Computed values

We ran SevenNet-0 (machine-learned potential) on CsScHgF<sub>6</sub> [P312] (remark: without LO-TO splitting) and found that its highest Γ-point phonon frequency is 439 1/cm.

When Pd8SbP2 [C2/m] is calculated with DFT-HSE06, the calculated energy gap is 0.0 eV.

We ran DFT-PBEsol on Fe<sub>3</sub>PtNi<sub>12</sub> [P4/mmm] and found that its compression modulus is 229 GPa.

We ran DFT-PBEsol on La<sub>8</sub>P<sub>3</sub>NS<sub>3</sub> [R-3m] (-1% (10-10) biaxial strain) and found that its atomic volume is 26 Å^3/atom.

We ran optB88-vdW on Ti<sub>5</sub>ZnPb<sub>2</sub> [I4/mmm] and found that its DOS within ~0.2 eV of E<sub>F</sub> is 1.213 states/eV per atom.

We ran DFT-r2SCAN on PbNbNO<sub>2</sub> [P4/mmm] and found that its atomic volume is 13 Å^3/atom.

We ran DFT-r2SCAN on In<sub>5</sub>N<sub>2</sub>P<sub>2</sub>Sb [R3m] (under an applied pressure of 3 GPa) and found that its relative volume change is -3.736 %.

We ran rev-vdW-DF2 on ZrNbSe<sub>4</sub> [P2/m] (-1.5% [001] uniaxial strain) and found that its atomic volume is 23 Å^3/atom.